Calculated properties

CdNiTiTe4, sheet, +0.5% biaxial strain in its plane
functional: GGA-PBEsol
remark: doubtful
E_vac − EF: 4.7 eV